Simulation summary

rSCAN gives Ag1 Sc1 Y1 Zn1 [F-43m, #216] a calculated bandgap energy of 0.0 eV.
HSE06 gives Al1 Ga1 In2 Te4 [I-42m, #121] a calculated bandgap energy of 0.0 eV.
mBEEF predicts that Au3 Nb1 [P4/mmm, #123] has a calculated bandgap energy of 0.0 eV.
DD-r2SCANH gives Cd3 Mg1 Te4 [P3m1, #156] a calculated bandgap energy of 2.3 eV.
HISS predicts that As2 Ba1 Ca1 Zn1 [Cmc2_1, #36] has a calculated bandgap energy of 1.3 eV.
vdW-DF2 gives POFCl2 [P21/c] (at 8 GPa) a calculated bandgap energy of 5.5 eV.
WC gives Cd4 Rh1 Sc1 [F-43m, #216] (remark: doubtful: the gap is so narrow that the bands may be crossed or inverted) a calculated bandgap energy of 0.1 eV.
evGW0@PBEsol predicts that chalcopyrite CuGaS2 (+1.5% (001) biaxial strain) has a calculated bandgap energy of 1.8 eV. Experiment gives unstrained CuGaS2 (chalcopyrite, I-42d) a band gap of 2.43 eV (direct).
PBEsol predicts that C1 O3 Sr1 [Imm2, #44] (in the BaCO3 lattice) has a calculated bandgap energy of 3.9 eV.
HSEsol gives Au2 Cu1 Sn1 [Pm, #6] a calculated bandgap energy of 0.0 eV.
PBEsol predicts that Cs1 F6 Rb1 Te1 [P3, #143] (-0.5% (0001) biaxial strain) has a calculated bandgap energy of 4.5 eV.
HSE06 predicts that Al2 Fe1 [Fmmm, #69] has a calculated bandgap energy of 0.0 eV.